{"formula": "melt-quenched amorphous InGaZnO4 (quench rate 3 K/ps)", "case": "O atom (bonded to 3 In and 1 Ga; 3.08 Å from the defect) at an O vacancy with one H 2.2 Å away (charge -1; as H on metal; the missing O was bonded to 1 In, 1 Ga and 2 Zn; the metals nearest to the vacant site are Ga at 1.7 Å, Zn at 1.8 Å, Zn at 2.3 Å, In at 2.4 Å and Zn at 2.9 Å)", "xc": "r2SCAN meta-GGA", "remark": "not checked against measurements; a learned potential made the glass; metals trap two of the electrons, and in HSE06 such forms are almost never as stable as charge +1; without the cell's charged background, about 0.2 eV higher per unit of positive charge; with the core hole its sign may differ", "initial-state O 1s core-level binding energy shift relative to the O average in the defect-free film [eV]": 0.07, "initial-state O 1s core-level shift (CLS) from the same atom's binding energy in the pristine structure [eV]": -0.14}
{"formula": "cubic gold", "sg": "Fm-3m, cubic", "case": "N diffusing interstitially, in 1 bar NH3 + 1 bar H2, dilute limit assumed, compound phases excluded", "xc": "r2SCAN + harmonic transition-state theory", "remark": "this method missed its lab check on diffusivities", "common logarithm of the permeability coefficient in atoms per metre per second at 100 °C": -46.1, "common logarithm of the permeability coefficient in atoms per metre per second at 400 °C": -14.8, "common logarithm of the permeability coefficient in atoms per metre per second at 800 °C": -0.1}
{"formula": "ordered Hf0.5Zr0.5O2", "sg": "Pc, monoclinic", "case": "Al substituting for Hf adjacent to La substituting for Zr (Al_Hf–La_Zr), polar orthorhombic phase, Hf and Zr in alternate (001) planes, charge -1, spin 1/2, about C1 symmetry, nucleus: O with 1 Al at 1.87 Å, 1 O at 2.11 Å, 1 Zr at 2.14 Å and 1 La at 2.50 Å, with the most spin", "xc": "DD-PBE0 on HSE06 geometries", "remark": "this charge is never the stable one", "isotropic ¹⁷O hyperfine constant A_iso [MHz]": -54.6, "uniaxial hyperfine constant b of the oxygen-17 nucleus (A∥ = a + 2b) [MHz]": -77.7, "¹⁷O C_Q [MHz]": -7.43, "∫(ρ↑ − ρ↓) dV over the atom's Voronoi cell [electrons]": 0.483}
{"formula": "amorphous InGaZnO_x (In/Ga/Zn molar ratio 1/2/1)", "case": "O atom (bonded to 1 In, 1 Ga and 1 Zn; 3.12 Å from the defect) at interstitial H (charge -1; as H on metal; nearest metals Zn at 1.7 Å, Ga at 1.9 Å, Zn at 2.4 Å, Ga at 2.5 Å and In at 3.4 Å)", "xc": "LAK on r2SCAN geometries", "remark": "such values missed their lab check; a learned potential made the glass; usually not the lowest form at this charge", "C_Q (e²qQ/h) of ¹⁷O [MHz]": -3.44}
{"formula": "diamond-cubic Ge", "sg": "Fd-3m", "case": "As on Ge's site next to a vacancy of Ge, at the measured lattice, charge 0, spin 1/2, about Cs symmetry, nucleus: Ge with 3 Ge at 2.47 to 2.48 Å, with the most spin", "xc": "PBEsol on HSE06 geometries", "remark": "probably depends on the cell's size; sensitive to the k-mesh; rough, as it's sensitive to the k-mesh; the isotropic part lacks core polarization", "isotropic ⁷³Ge hyperfine constant [MHz]": -118, "anisotropic ⁷³Ge hyperfine coupling constant b (A∥ = a + 2b) [MHz]": -8.38}
{"formula": "MgAl2O4 spinel", "sg": "Fd-3m", "case": "Ti on Al's site, in the growth that favours it most, with chemical potentials relative to the elements of -0.98 eV for Ti and -1.44 eV for Al", "xc": "r2SCAN with HSE06 band edges", "remark": "not checked against measurements", "E_form at the VBM (q = +1) [eV]": -3.76, "E_form at the VBM (q = 0) [eV]": 0.58, "E_form at the VBM (q = -1) [eV]": 6.83, "E_form at the VBM (q = -2) [eV]": 14.71, "E_form (E_F at midgap) [eV]": -0.16}
{"formula": "gallium zinc oxide (amorphous, 5 Ga per 1 Zn)", "case": "O atom (bonded to 3 Ga; 3.56 Å from the defect) at an O vacancy (charge +2; the missing O was bonded to 3 Ga; nearest metals Ga at 1.8 Å, Ga at 1.9 Å, Ga at 2.6 Å, Ga at 3.2 Å and Ga at 3.3 Å)", "xc": "HSE06 on r2SCAN geometries", "remark": "such values missed their lab check; a learned potential made the glass; includes a lasting rearrangement of the glass", "C_Q (e²qQ/h) of ¹⁷O [MHz]": 5.87}
{"formula": "monoclinic HfO2", "sg": "P21/c", "case": "Ba on Hf's site next to Ba on Hf's site, charge -1, spin 1/2, about C1 symmetry, nucleus: Ba with 10 O at 2.32 to 3.31 Å, part of the defect, 2.45 Å from the atom with the most spin", "xc": "HSE06 hybrid DFT", "remark": "this charge is never the stable one; the isotropic part lacks core polarization", "isotropic ¹³⁷Ba hyperfine coupling a [MHz]": 62.2, "anisotropic ¹³⁷Ba hyperfine parameter b (A∥ = a + 2b) [MHz]": 23.0}
{"formula": "MeCpRh(CHD)/H2 thermal ALD of Rh on Rh(211)", "case": "doses: 10 Pa for 2 s then 100 Pa for 10 s, with 5 s purges, chd: 1,3-cyclohexadiene", "xc": "a mean-field microkinetic model on r2SCAN+rVV10//rev-vdW-DF2 (worse than guessing on published processes)", "remark": "this model missed its lab check; every site acts as a step edge in the model; the precursor already loosens a ligand as it lands; the model has no sink for the precursor's carbon, so any that stays limits growth; the slab's lower magnetic state isn't used; no growth of Rh; that may be false, as this functional puts deposition too far uphill; a gap in growth may be false, as a full layer can jam in the model", "net Rh GPC at 200 °C [atoms/nm²]": 0.00}
{"formula": "c-BN", "case": "copper-for-boron substitution, charge +1, spin 3/2, about Td symmetry, nucleus: Cu with 4 N at 1.80 Å, part of the defect and with the most spin", "xc": "r2SCAN on HSE06 geometries", "remark": "not checked against measurements", "nuclear quadrupole coupling constant e²qQ/h of ⁶³Cu [MHz]": 0.00}
{"formula": "reaction Zr(CH3O)(MeCp)2(CH3)* → Zr(CH3O)(MeCp)2* + CH3* on Si-terminated ZrSi2(021) (axes c < a < b)", "xc": "RPBE//rev-vdW-DF2", "remark": "only an estimate, as no saddle converged", "forward barrier E_a,fwd, referenced to the adsorbed reactant [eV]": 0.01, "E_TS relative to the gas-phase reactant [eV]": 0.07}
{"formula": "diamond cubic silicon", "case": "Ge on a lattice site adjacent to Se on a lattice site (Ge_Si–Se_Si), charge +1, spin 1/2, about C3v symmetry, nucleus: Si with 3 Si at 2.34 to 2.35 Å and 1 Se at 2.51 Å, 4.21 Å from the atom with the most spin, mean of 3 alike", "xc": "DD-PBE0 on HSE06 geometries", "remark": "probably depends on the cell's size; the isotropic part lacks core polarization", "²⁹Si isotropic hyperfine coupling constant [MHz]": -15.7, "anisotropic part b of the silicon-29 hyperfine interaction (where A∥ = a + 2b) [MHz]": -10.8}
{"formula": "orthorhombic iridium monosilicide", "sg": "Pnma, orthorhombic", "case": "W diffusing interstitially, cell setting with b < a < c", "xc": "optB86b-vdW on r2SCAN geometries", "remark": "not checked against measurements", "activation energy for migration in the [010] direction [eV]": 1.52, "migration barrier within the (100) plane [eV]": 1.52, "migration barrier in all three dimensions [eV]": 1.57, "solution energy at the highest saddle point, relative to bulk W [eV]": 4.76}
{"formula": "transition state for conversion of RhCl(CO)2 and CH3CH2OH into Rh(CH3CH2O)(CO)2 and HCl by homogeneous vapor-phase protonolysis", "case": "S = 0 pathway", "xc": "ωB97X-D3(BJ)", "imaginary frequency magnitude [cm-1]": 441, "r_Rh–C (extra reactant–reactant bond) [Å]": 2.37, "Rh-C Mayer bond order (extra bond between the reactants)": 0.19, "r_Rh–H (extra reactant–reactant bond) [Å]": 1.88, "Rh-H Mayer bond order (extra bond between the reactants)": 0.22, "total Hirshfeld charge of the reactant 1 fragment [e]": -0.07}
{"formula": "intact Hf-O bond near the interface of amorphous HfO2 on single-layer WSe2", "case": "2.4 Å into the amorphous HfO2 from interface 1, total charge 0, reaction: Hf-O + HF → Hf-F + H-O", "xc": "RPBE", "remark": "one path at one site in one model; not checked against measurements", "forward activation energy [eV]": 1.12, "barrier height for the reverse reaction [eV]": 1.16, "total-energy change from initial to final state [eV]": -0.04}
{"formula": "8-formula-unit perovskite BaTiO3 supercell with 2 K for Ba and 2 Ta for Ti", "case": "Cm (No. 8), one SQS, σ_ij = 0", "xc": "r2SCAN+rVV10", "remark": "not checked against measurements", "O-projected weight of the valence band edge": 0.99, "fractional contribution of titanium to the conduction band edge": 0.57, "fractional contribution of tantalum to the conduction band edge": 0.33, "fractional contribution of oxygen to the conduction band edge": 0.09}
{"formula": "gas-phase ligand exchange PtH2(MeCp)(CH3) + SiH4 → PtH3(MeCp) + SiH3CH3", "xc": "ωB97X-D3(BJ)", "length of the first reactant's platinum–carbon bond undergoing reaction [Å]": 2.06, "MBO(Pt–C) for the reacting bond in the first reactant": 0.91, "first reactant's Hirshfeld charge on platinum [e]": 0.34, "length of the reacting Si–H bond in the second reactant [Å]": 1.48, "Mayer bond order (MBO) of the reactive Si–H bond in the second reactant": 0.96, "Hirshfeld charge of the silicon atom in the second reactant [e]": 0.29}
{"formula": "elementary step SiI4* → SiI3* + I* at the Co/Si-terminated (110) surface of CoSi2", "xc": "RPBE//rev-vdW-DF2", "remark": "the reactant is unbound in this method, so this means little", "forward barrier E_a,fwd, referenced to the adsorbed reactant [eV]": 0.10}
{"formula": "cubic cadmium telluride", "case": "Te self-interstitial (Te_i), total spin moment of 1 μB in the +1 charge state and 0 μB in the 0 charge state", "xc": "HISS", "remark": "this method missed its lab check", "transition level ε(+1/0) measured from the VBM [eV]": 0.41, "donor ionization energy (+1/0) [eV]": 1.44}
{"formula": "amorphous In-Zn oxide (In:Zn = 1:1)", "case": "In atom (bonded to 4 O; to 5 O without the defect; 2.54 Å from the defect) at an O vacancy (charge +2; the missing O was bonded to 1 In and 2 Zn; nearest metals Zn at 2.1 Å, Zn at 2.1 Å, In at 2.5 Å, In at 3.4 Å and Zn at 3.5 Å)", "xc": "r2SCAN meta-GGA", "remark": "not checked against measurements; a learned potential made the glass; without the cell's charged background, about 0.2 eV higher per unit of positive charge; with the core hole its sign may differ", "initial-state In 1s core-level binding energy shift relative to the In average in the defect-free film [eV]": -0.04, "initial-state In 1s core-level shift (CLS) from the same atom's binding energy in the pristine structure [eV]": 0.11}
{"formula": "the aqueous cleavage of the Si-O bond of SiF3-OGa(OH)2(H2O) (a cluster model of a silicate of Ga) by acid hydrolysis with H3O⁺", "case": "3 further explicit waters, etchant at 1 mol/L, associative path", "xc": "ωB97M-V/SMD//B3LYP-D4", "remark": "this method missed its lab check; the change with temperature is unreliable; the metal has fewer neighbors than in many solids, so may react far more easily than its film; the metal may hold too few waters; forms with a further bridge, which can be much lower, were left out", "ΔG‡ at 80 °C (maximum rise in G from the reactants or any prior minimum) [kJ/mol]": 34.7, "decadic logarithm of the Eyring–Polanyi rate per bond in s⁻¹ at 80 °C with etchant at 1 mol dm⁻³": 7.7, "ΔG‡ at 160 °C (maximum rise in G from the reactants or any prior minimum) [kJ/mol]": 48.3, "decadic logarithm of the Eyring–Polanyi rate per bond in s⁻¹ at 160 °C with etchant at 1 mol dm⁻³": 7.1}
{"formula": "diffusion of the pair of substitutional Sb and a vacancy on Si sites along the (112)[1-10] symmetric tilt grain boundary in C11b WSi2", "xc": "r2SCAN meta-GGA", "remark": "not checked against measurements", "energy barrier to migration along [1-10] [eV]": 3.24, "energy barrier to migration along [11-1] [eV]": 4.41, "migration barrier along the easiest direction, referenced to bulk [eV]": 2.18, "migration barrier in the easiest direction minus the bulk's, plus the segregation energy [eV]": -0.99}
{"formula": "amorphous InGaZnO_x (In/Ga/Zn molar ratio 1/1/4)", "case": "Zn atom (bonded to 4 O; to 5 O without the defect; 3.74 Å from the defect) at an O vacancy (charge +2; the missing O was bonded to 1 Ga and 2 Zn; nearest metals Zn at 2.1 Å, Zn at 2.3 Å, Ga at 2.9 Å, Zn at 3.1 Å and Zn at 3.2 Å)", "xc": "r2SCAN meta-GGA", "remark": "not checked against measurements; a learned potential made the glass; without the cell's charged background, about 0.2 eV higher per unit of positive charge; with the core hole its sign may differ", "initial-state Zn 1s core-level binding energy shift relative to the Zn average in the defect-free film [eV]": 0.39, "initial-state Zn 1s core-level shift (CLS) from the same atom's binding energy in the pristine structure [eV]": 0.27}
{"formula": "Zr replacing Al near the interface of an amorphous ZrO2 layer on amorphous Al2O3", "case": "1.0 Å from interface 1 in a-Al2O3, coordinated by 5 O", "xc": "r2SCAN meta-GGA", "remark": "one site in one model; a metastable level in HSE06; the glass itself may hold the carrier; not converged with the cell's size; the same calculation in HSE06 missed its lab check", "E(0/-1) − E_V, with E_V of amorphous ZrO2 [eV]": 3.74}
{"formula": "Al(C2H5)3 adsorbed on Al/Sc-terminated Al3Sc(111) precovered with 2.5 (MeCp) per nm²", "case": "cell cross-section 2.03 nm^2", "xc": "rev-vdW-DF2", "remark": "this method missed its lab check on clean surfaces; the surface itself rearranges; may include a further rebuilding of the surface; the clean surface's cell may differ in width; it binds differently on the clean surface", "change in adsorbate binding energy from the clean surface (positive = weakened, negative = strengthened) [eV]": 0.56}
{"formula": "hexagonal vanadium disilicide", "sg": "P6_222, hexagonal", "case": "B diffusing interstitially, fastest direction: [001], at 1 bar B2H6 and 1 bar H2, dilute limit, compound formation neglected", "xc": "PBEsol + harmonic transition-state theory on rescaled r2SCAN geometries and vibrations", "remark": "not checked against measurements; reaching this path from the most stable site may cost more", "common logarithm of the permeability coefficient in atoms per metre per second at 100 °C": -19.6, "common logarithm of the permeability coefficient in atoms per metre per second at 400 °C": 1.5}
{"formula": "gaseous CrF3", "case": "name: chromium trifluoride", "xc": "binary-encounter-Bethe (BEB) theory on G0W0 levels//ωB97X-D3(BJ)", "remark": "not checked against measurements", "electron-impact TICS at 12 eV [Å²]": 0.00337, "electron-impact TICS at 15 eV [Å²]": 0.141, "electron-impact TICS at 20 eV [Å²]": 1.21, "electron-impact TICS at 30 eV [Å²]": 3.26, "electron-impact TICS at 50 eV [Å²]": 5.43, "electron-impact TICS at 70 eV [Å²]": 6.40}
{"formula": "MoC", "sg": "P-6m2", "case": "Ga migration by the vacancy mechanism, on C's site, paired with a vacancy of C", "xc": "RPBE on r2SCAN geometries", "remark": "not checked against measurements; activation energies built on it missed their lab check", "migration barrier within the (001) plane [eV]": 2.12, "upper bound on the migration barrier for three-dimensional diffusion [eV]": 4.69, "highest saddle-point energy for solute jumps, relative to the most stable solute–vacancy pair [eV]": 1.54}
{"formula": "an S vacancy with added N near the interface of amorphous SiO2 on monolayer MoS2", "case": "1.5 Å into the monolayer MoS2 from interface 1", "xc": "TASK", "remark": "one site in one model; shallow levels aren't counted", "stable charge q (E_F at the ML MoS2 VBM) [e]": 1, "ground-state defect charge q with ε_F at the monolayer MoS2 conduction-band minimum [e]": -1}
{"formula": "amorphous InGaZnO_x (In/Ga/Zn molar ratio 2/3/1)", "case": "metal with the most spin at an O vacancy holding one H (charge 0; with one electron trapped on metals)", "xc": "LAK on r2SCAN geometries", "remark": "not checked against measurements; a learned potential made the glass; the isotropic part lacks core polarization; such forms are almost never the stable ones; some sites may ionize in a larger cell; some sites aren't minima in HSE06", "A_iso for ¹¹⁵In (mean, 9 In sites) [MHz]": 4016, "lowest ¹¹⁵In Fermi contact hyperfine coupling over 9 sites where the metal in question is In [MHz]": 1644, "maximum ¹¹⁵In a_iso across the 9 sites where that metal is indium [MHz]": 8297, "1σ scatter of the ¹¹⁵In Fermi contact term A_iso across 9 sites where that is In [MHz]": 2264}
{"formula": "Si0.5Ge0.5(100)-(2×1), with one Cl on each dimer atom", "case": "one impact of a neutral 25 eV Kr atom, incident along the normal, on a line that passes 0.53 Å from Cl 2.0 Å above the top and 1.22 Å from Ge at the top, slab at 0 K", "xc": "r2SCAN molecular dynamics", "remark": "not checked against measurements; one trajectory, not a mean", "final translational energy E_f of scattered Kr [eV]": 0.99, "fraction of incident energy retained by the reflected Kr [%]": 4.0, "angle between the outgoing direction of the reflected Kr and the surface normal [degrees]": 7, "Kr scattering angle on reflection (0 = undeflected) [degrees]": 173}
{"formula": "InGaZnO4 (R3m) with W on 4% of the Zn sites (4.9×10²⁰ cm⁻³)", "case": "crystal with Ga and Zn in separate layers, periodic array of neutral dopants, at the undoped r2SCAN lattice, site symmetry 3m, no spin-orbit coupling", "xc": "LAK on r2SCAN geometries", "remark": "not checked against measurements", "average minority-spin W d-level energy in the conduction band above the valence-band edge [eV]": 4.84, "bottom of the minority-spin W d level in the conduction band above the valence band edge [eV]": 4.54, "top of the minority-spin-channel W d band inside the conduction band, referenced to the VBM [eV]": 5.19, "occupancy of the minority-spin W d resonance in the conduction band [%]": 0.0, "W character of the minority-spin W d resonance in the conduction band [%]": 50}